DFT results

Ba$_{3}$Ga$_{2}$O$_{6}$ [I4/mmm] by MACE-MPA-0 (machine-learned potential) -> average volume per atom 16.1 Å^3/atom
Rb$_{2}$CaCl$_{2}$I$_{2}$ [I4/mmm], external pressure of 1.5 GPa by LMBJ -> computed band gap E$_{g}$ 5.28 eV